C (space group Fd-3m), B on C's site next to Be on C's site, charge 0, spin 1/2, about Cs symmetry, nucleus: Be with 3 C at 1.60 to 1.68 Å and 1 B at 2.03 Å, part of the defect, 1.68 Å from the atom with the most spin
functional: HSE06
remark: probably depends on the cell's size
principal ⁹Be hyperfine value (smallest in size): -3.73 MHz
principal ⁹Be hyperfine value (middle in size): 6.47 MHz
principal ⁹Be hyperfine value (largest in size): 7.56 MHz

β-Ga₂O₃ (space group C2/m), Be_Ga-C_O pair, charge 0, spin 1/2, on the Ga site with 4 O at a mean 1.84 Å and the O site with 3 Ga at a mean 1.87 Å, about C1 symmetry, nucleus: Be with 3 O at 1.61 to 1.67 Å, part of the defect, 2.35 Å from the atom with the most spin
functional: HSE06
remark: this charge is never the stable one
principal ⁹Be hyperfine value (smallest in size): -1.19 MHz
principal ⁹Be hyperfine value (middle in size): -1.24 MHz
principal ⁹Be hyperfine value (largest in size): -6.30 MHz